r²SCAN gives CeFeCoP₂ (cerium iron cobalt phosphide) in I-4m2 (remark: doubtful: the cell and its end members may not have kept one structure) an E_mix (ref. CeFe₂P₂ and CeCo₂P₂, both I4/mmm) of 23.88 meV atom⁻¹.